DFT results

Task: estimate the HISS result for a substitutional tellurium impurity at the selenium site (Te_{Se}) in a sheet of Mg2SeI2 (sublattice concentration 1/9).
Answer: ionization potential 7.1 eV

Task: estimate the r2SCAN meta-GGA result for the (001) surface of ZnMoO4 (space group P2/c) (7.3 Å film).
Answer: ionization potential 7.9 eV

Q: What does DFT (PBEsol) give for the (010) orthorhombic MgZnS2 surface (space group #62) (t_film = 3.7 Å) (remark: doubtful: the cells may differ in a second way, such as a distortion that only some of them made, so their differences needn't come from the stated change)?
A: The ionization potential is 6.5 eV.

Q: What does PBEsol+U give for the (110) monoclinic BaMnAs2O8 surface (space group #12) (t_film = 8.9 Å) (remark: not the ground state)?
A: The ionization potential is 6.2 eV.

Task: estimate the MS-PBEl result for the (110) tetragonal Al2SiSe surface (space group #122) (t_film = 4.0 Å).
Answer: ionization potential 5.3 eV

Task: estimate the HSE06 hybrid DFT result for a neutral vacant tellurium site (Va_{Te}) (site 5 of 5) in a sheet of Sb4STe5 (simulation box of 20 atoms) (remark: doubtful).
Answer: ionization potential 4.8 eV

Task: estimate the r2SCAN meta-GGA result for the (11-20) rhombohedral RaSnF6 surface (space group #148) (t_film = 3.8 Å).
Answer: ionization potential 9.4 eV

Task: estimate the HSE06+D3 result for a sheet of monoclinic Sb2AsS2 (space group #12) (layer count 3).
Answer: ionization potential 4.6 eV